- interstitial Mn in amorphous Si2N2O, EF = (E_VBM + E_CBM)/2: r²SCAN (remark: not checked against measurements; a learned potential made the glass; no lower charge was tried; the guest binds to a flaw of the glass in some cells) most stable charge state 0.00 e
- Zr(NEtMe)4 adsorbed on β-Si3N4(0001) with 6.0 OH and 6.0 NH per nm², adsorbed as the whole molecule, 0.67 per square nanometre: RPBE-D3//r2SCAN+rVV10 (remark: not checked against measurements; the surface is metastable, as it has a lower form; at best metastable, as a reacted form is lower in r2SCAN+rVV10) adsorption energy (negative if bound) -0.88 eV
- orthorhombic Pca2_1 Hf0.5Zr0.5O2 with Gd and Si on 12.5% and 6.25% of the cation sites and compensating V_O on 3.12% of the O sites, zero pressure, one Hf13Zr13Gd4Si2O62 SQS: r2SCAN+rVV10 (remark: a more distorted form of the stress-free polar phase is lower) mean Born effective charge of Gd 4.04 e, mean Born effective charge of Hf 5.16 e, mean Born effective charge of Zr 5.27 e, mean Born effective charge of Si 3.88 e, mean Born effective charge of O -2.57 e
- HfS2:Cl (space group P-3m1) with Cl substituting 2.08% of S, [Cl_S] = 6.2×10²⁰ cm⁻³, bulk van der Waals crystal, ordered neutral dopants, lattice fixed at undoped-host r2SCAN+rVV10 values, 3m site: r2SCAN+rVV10 (remark: not checked against measurements) mean nearest-neighbor distance of Cl 2.689 Å, displacement of Cl from the lattice site 0.00 Å, mean nearest-neighbor distance of the replaced atom in the undoped host 2.539 Å